{"compound": "AlSBr", "space_group": "C2/m, No. 12", "method": "HSE06+D3", "volume [A^3/atom]": 27.7}
{"compound": "MoSSe", "space_group": "Pmn21, No. 31", "method": "rVV10", "lowest zone-center optical phonon frequency (negative if imaginary) [cm-1]": 22.55}